Simulation summary

formula & space group & functional & elastic constant (C11) [GPa] & elastic constant (C12) [GPa] & elastic constant (C13) [GPa] & elastic constant (C33) [GPa] & elastic constant (C44) [GPa] & elastic constant (C66) [GPa] \\
\hline
Sc6Ga2CO & #123 & r2SCAN & 238 & 44.2 & 44.6 & 237 & 80.1 & 80.5 \\